Crystal	Space group	Case	Method	Remark	Result
Rb2InGaS4	P2/m, no. 10	-	optPBE-vdW	doubtful	direction-averaged hole mass m_h (harmonic mean) 0.933 m₀
AgIn3Sb2Te2	P-4m2, no. 115	ε_biax = +2% in the (001) plane	HISS+SOC	-	calculated smallest valence-to-conduction band gap at the same k-point 0.426 eV; E(ε) − E(0) 4.868 meV/atom; average in-plane normal stress (+ tensile, − compressive) 1.131 GPa
Ba3Ca	P-6m2	-	vdW-DF3-opt1	-	DOS near E_F (about ±0.2 eV) 1.480 states/eV per atom
ZrGeO4 (zirconium orthogermanate)	Cmmm, no. 65	ε_biax = -3% in the (001) plane	DFT (r2SCAN)	-	cell length a 6.327 angstrom; b lattice parameter 6.477 angstrom; cell parameter along the c axis 3.132 angstrom; ρ_calc 5.896 g/cm³; ⟨d_NN⟩ 1.909 angstrom; smallest first-neighbour distance of zirconium 2.054 angstrom